Q: What does DFT-HSE06 give for BePN2 [Aea2]?
A: The calculated minimum direct band gap is 4.09 eV.

Q: What does DFT-r2SCAN give for the zinc oxide Zn6O5 [P-1]?
A: The mass density is 5.77 g/cm^3 and the crystal binding energy relative to isolated atoms is 3.50 eV/atom.

Q: What does DFT-r2SCAN give for intermetallic Mn4Ir2PtGa [Imm2]?
A: The calculated electronic band gap is 0.00 eV.

Q: What does DFT-r2SCAN give for Ba6Cu2Nb5O21 [P2/m]?
A: The total magnetic moment per atom is 0.00 μ_B/atom.